Calculated properties

HSE06-D3(BJ)//r2SCAN+rVV10 with a ωB97M-V cluster correction run on β-Si3N4(0001) surface with 6.0 NH2/nm² and 6.0 NH/nm², reaction N-H* + SiH2(NMe2)2 → N-SiH2(NMe2)* + HNMe2 (first ligand exchange), calculated in a cell of 1.50 square nanometers (remark: not checked against measurements) finished: reactant adsorption energy (negative if bound) = -0.59 eV, energy of the separated products relative to the separated reactants = -0.45 eV, energy change on going from infinitely separated reactants to surface-bound products, before any desorb = -0.71 eV, desorption energy of the gas-phase product = 0.25 eV
RPBE//r2SCAN+rVV10 run on α-cristobalite SiO2(101) slab terminated by 4.9 single Si–OH groups per nm² of surface, etch step (*NH)SiF2(CH3) + HCl(g) → *NH2 + SiClF2(CH3)(g) (HCl breaking the last Si-N back bond), computational cell spanning 1.63 nm² in the surface plane (remark: not checked against measurements) finished: reactant adsorption energy (negative if bound) = 0.07 eV, energy of the separated products relative to the separated reactants = -0.35 eV, reaction energy ΔE at the most favourable site found (isolated reactants to isolated products) = -0.39 eV, final-state energy relative to the separated reactants (products still adsorbed) = -0.27 eV, desorption energy of the gas-phase product = -0.08 eV